Simulation summary

beta-beryllium oxide was studied in mBJ, where its photon energy at which the absorption coefficient reaches 10 μm⁻¹ equals 10.02 eV, its R at 589 nm equals 5.009 %, its real refractive index (589 nm) equals 1.577, its 589 nm extinction coefficient equals 0.000, its real refractive index (193 nm) equals 1.660 and its 193 nm extinction coefficient equals 0.000. In the lab, BeO (phase not stated) shows a refractive index of 1.73 (at 589 nm, single value).

Cu₆AlRh in No. 123 was studied in DFT (LDA) (remark: doubtful), where its average DOS within approximately ±0.2 eV of the Fermi level equals 0.277 states/eV per atom.

Within SCAN, AlSiTe3 in P-31m is found to have a calculated smallest direct gap of 1.533 eV.

ZnV₄C₂P in No. 187 was studied in DFT-PBEsol, where its lowest zone-center optical phonon frequency (negative if imaginary) equals 107.3 cm^-1, its phonon resistivity ρph perpendicular to c at T = 300 K equals 32.06 μΩ·cm, its e-ph resistivity at 300 K (I ∥ c) equals 32.21 μΩ·cm, its electron-phonon mass enhancement parameter λ equals 0.245 and its electron mean free path (EMFP) at 300 K equals 7.309 nm.

Within DFT-PBEsol, Pd3Al in P4/mbm is found to have a phonon resistivity ρph perpendicular to c at T = 300 K of 12.76 μΩ·cm, an e-ph resistivity at 300 K (I ∥ c) of 11.40 μΩ·cm, an electron-phonon mass enhancement parameter λ of 0.225 and an electron mean free path (EMFP) at 300 K of 12.42 nm.

Within DFT-PBEsol, In₂BP₃ in No. 119 (-2.4% isotropic strain within the (001) plane) (remark: without LO-TO splitting) is found to have a top zone-centre optical mode of 620 cm^-1.

Within DFT-r2SCAN, In₇P₆Sb in No. 160 is found to have a V/N of 27.0 Å³ per atom.

Within DFT-PBEsol, TaNbAgNi in P4mm is found to have a calculated VBM–CBM gap of 0.00 eV.

AlB2-type scandium diboride in No. 191 was studied in DFT-HSE06 (remark: doubtful: it includes the strain energy of another functional's geometry), where its ΔEf equals -0.91 eV atom⁻¹. Experimentally, it has a formation enthalpy of -307 kJ/mol (AlB2 type, solution calorimetry).

Within DFT-PBEsol, AuKSe₂ in No. 127 is found to have a lowest zone-center optical phonon frequency (negative if imaginary) of 19.97 cm^-1.

YTeI in P4/nmm was studied in DFT-r2SCAN, where its V/N equals 32.1 Å³ per atom.

AlCs₂Br₅ in No. 123 was studied in DSH, where its calculated smallest direct gap equals 5.737 eV.

ZrCu2Ni2Ga in Imm2 (+1% biaxial strain in the (001) plane, other dimensions held) was studied in DFT-PBEsol (remark: without LO-TO splitting), where its top zone-centre optical mode equals 360 cm^-1.

SnSTe in No. 156 was studied in rVV10, where its cell parameter a equals 3.968 Å, its length of lattice vector c equals 12.32 Å, its volumetric mass density equals 5.506 g/cm³ and its mean nearest-neighbour distance equals 2.800 Å.

Within AM05, V2Ag3Au5 in Amm2 is found to have a magnetic moment of 0.02 Bohr magnetons per atom.

Within DFT-r2SCAN, AlGaCuTi in No. 47 (cell parameters taken from HfCuGaAl) (remark: without LO-TO splitting) is found to have a top zone-centre optical mode of 313 cm^-1.